Q: What does DFT (r2SCAN) give for tetragonal Ir6Mn7NaAs (P4/nmm, tetragonal)?
A: The highest magnetic moment on any atom is 3.74 Bohr magnetons, the saturation magnetization is 0.00 T, the absolute spin polarisation at the Fermi level is 0.00 % and the energy of the lowest non-ferromagnetic order relative to the ferromagnetic state is -203 meV per magnetic atom.

Task: estimate the DFT (PBEsol) result for monoclinic V2KO5 (P2_1/m, monoclinic).
Answer: calculated E_gap 0.70 eV

Task: estimate the r2SCAN+U result for Ni18Rh2O21 (C2/m).
Answer: crystal density 6.86 g cm⁻³ and energy above the lowest-energy combination of other phases 33 meV/atom

Q: What does DFT (r2SCAN) give for hexagonal NiCo3 (P6_3/mmc, hexagonal)?
A: The average volume per atom is 10.6 A^3/atom.